Computed values

Task: estimate the PBEsol ΔSCF on r²SCAN+rVV10 geometries result for a surface Ir atom (bonded to 9 Ir, and to N of the adsorbate; 0.1 Å above the adsorbate-free surface's top heavy atom) beside the adsorbed product of the step NMe2* → MeN=CH2* + H* (earlier: NMe2 is adsorbed alone) on pristine Ir(111) (adsorbate coverage of 0.98 per nm²) (remark: its lab check passed, but had no case like this; the product may have lower forms).
Answer: core-level Ir 4f7/2 binding energy (from the Fermi level, calibrated to one measured line) 60.70 eV and core-level Ir 4f7/2 binding-energy shift (relative to the substrate's own line) -0.10 eV